Calculated properties

formula  space group  functional  magnetization M [Bohr magnetons per atom]
SrB2O5H2  P21  r²SCAN+rVV10  0.00